{"formula": "Fe₁₁ZnO₁₆", "sg": "P-4m2", "xc": "PBE+U", "formation energy from the elements [eV atom⁻¹]": -1.7}